DFT results

SOGGA gives ScTiZr6Cu4 [I4mm] a ΔHf of -0.11 eV per atom.
PBEsol predicts that AgAuCuVTe4 [P222, #16] has a ΔHf of -0.15 eV per atom.
r2SCAN predicts that RuAl2 [Fm-3m, #225] has a ΔHf of -0.36 eV per atom.
MACE-MPA-0 (machine-learned potential) predicts that ZnBe4Se2Te3 [I-4m2, #119] has a ΔHf of -0.51 eV per atom.
r2SCAN gives ZnLi2SiS4 [Pmn21] a ΔHf of -1.19 eV per atom.
vdW-DF3-opt2 gives TiZrTaSe6 [P3m1, #156] a ΔHf of -1.12 eV per atom.
LDA gives Mg2La2Ag3AuIn2 [C2, #5] (remark: doubtful: it includes the strain energy of another functional's geometry) a ΔHf of -0.40 eV per atom.
MACE-MPA-0 (machine-learned potential) predicts that ordered Ga0.4In0.6N [R3m, #160] has a ΔHf of -0.11 eV per atom.
PBEsol predicts that Zr3PtPd2Al3 [P-62m, #189] has a ΔHf of -0.86 eV per atom.
rVV10 gives tritin tetroxide [P2_1/c, #14] a ΔHf of -1.59 eV per atom.
r²SCAN+rVV10 gives ordered WS0.5Te1.5 [P-3m1, #164] a ΔHf of -0.25 eV per atom.
LDA predicts that Ga3In2P4Sb [Imm2, #44] has a ΔHf of -0.24 eV per atom.
rVV10 predicts that ordered PtSe1.5Te0.5 [P3m1, #156] has a ΔHf of -0.34 eV per atom.
SevenNet-0 (machine-learned potential) predicts that ordered Mg0.5Cd0.5O [I-42d, #122] has a ΔHf of -1.84 eV per atom.
PBEsol predicts that LaBiO4 [C2/c] has a ΔHf of -2.04 eV per atom.
r2SCAN gives CsInCl2 [C2/c, #15] a ΔHf of -1.62 eV per atom.
LDA gives VNi5 [F-43m, #216] a ΔHf of -0.05 eV per atom.
LDA gives MgPbF6 [R-3, #148] (remark: doubtful: it includes the strain energy of another functional's geometry) a ΔHf of -2.73 eV per atom.
r2SCAN predicts that silver aluminum sulfide [P3m1, #156] has a ΔHf of -0.85 eV per atom.
PBEsol gives In3P2As [C2/m] a ΔHf of -0.09 eV per atom.
BEEF-vdW predicts that ordered InSe0.75S0.25 [Cm, #8] has a ΔHf of -0.53 eV per atom.
rVV10 gives Pb3Zn3TeSe5 [Cm, #8] a ΔHf of -0.37 eV per atom.
SCAN gives LiAuH2 [R-3m, #166] (remark: doubtful: it includes the strain energy of another functional's geometry) a ΔHf of -0.30 eV per atom.
PBEsol gives V2Ir3Ga [P4/mmm, #123] a ΔHf of -0.50 eV per atom.
PET-MAD-S 1.6 (machine-learned potential) gives LaAg4In2 [I4/mmm, #139] a ΔHf of -0.26 eV per atom.
r2SCAN gives Al3InN2PAs [Cm, #8] a ΔHf of -0.45 eV per atom.
r²SCAN+D3(BJ)-ATM predicts that Cs5CuO2Te [P4/mmm, #123] has a ΔHf of -1.22 eV per atom.
LDA predicts that Cu2InFeSe4 [I-42m, #121] (remark: doubtful: it includes the strain energy of another functional's geometry) has a ΔHf of -0.21 eV per atom.
r²SCAN+rVV10 gives RhCoP [F-43m, #216] a ΔHf of -0.61 eV per atom.
OFR2 gives YMgAl [Imma, #74] a ΔHf of -0.32 eV per atom.
PBEsol predicts that AuSnSb [Pmn21] has a ΔHf of -0.14 eV per atom.
HSE06 predicts that WMoPt2Al4 [Pmmm, #47] has a ΔHf of -0.43 eV per atom.